First-principles data

| crystal | system | theory | remark | result |
|---|---|---|---|---|
| OSG network (SiCOH) of composition Si27C18O45H54 with 1.5 silicon atoms per CH3 group | reaction Si-O + HCl → Si-Cl + H-O of one molecule with one Si-O bond, at one 1.62 Å bond picked as typical, with the attacked Si bonded to 3 O and 1 C, and the leaving O to 2 Si at an angle of 150° to the bond | r2SCAN+rVV10 | the glass is a bond-switching model | zero-point vibrational energy correction for the pre-reactive complex with respect to the separated molecule and glass 0.06 eV; ZPE correction to ΔE_rxn (relative to the separated gas molecule and glass) 0.14 eV |
| H-covered Si(001)-2×1 | reaction Si2H6(g) + H* → SiH3* + SiH4(g) (exchange with a surface group; the molecule's Si atom gives one of its own H atoms to the leaving group, and takes the surface's) at a surface Ge atom next to Si, 2.36 nm² cell | r2SCAN+rVV10 | - | TS distance between the Si and Ge atoms that become bonded 3.53 Å; distance between Si and H at the transition state, the shorter of two bonds the reaction forms 1.63 Å; TS bond distance Si-H, longer of the two bonds formed in the reaction 2.23 Å; TS bond length of the Si–Si bond that is cleaved 2.74 Å; TS bond length of the Si–H bond that is cleaved 1.65 Å; TS bond length of the Ge–H bond that is cleaved 1.56 Å |
| a-SiO2 (4.1 Si-CH3/nm²) | Al atom (in C2H6Al; bonded to 2 C, and to O of the surface) of reacted AlMe3 (split into C2H6Al (on O) and CH3 (on Si)), coverage 0.69 per nm² | HSE06 ΔSCF on r2SCAN+rVV10 geometries | not checked against measurements; one small patch, and a learned potential made the glass; other products may be lower | XPS chemical shift of Al 2p3/2 with respect to Al bound to 3 C in gaseous trimethylaluminium -0.08 eV |
| the gas-phase dissociative electron attachment e⁻ + In(NCO) → In + NCO⁻ | - | ωB97M-V//ωB97X-D3(BJ) | not checked against measurements | 0 K thermochemical threshold energy 0.65 eV |